PBEsol predicts that the band of the Si-O stretch of OH bonded to Si (mixed with the symmetric N-C stretch of CH3 bonded to N; the higher in wavenumber of 2 such; one mode per cell) at the reacting site before the step O-Mo(NMe2)3* → O-MoH(NMe2)2* + MeN=CH2 (earlier: Mo(NMe2)4 binds at O-H and loses NMe2 as HNMe2) on α-cristobalite SiO2(101) with a single-silanol density of 4.9 nm⁻² (cell covering 1.6 square nanometres) has a mean bond distance of the stretching bonds of 1.623 Å.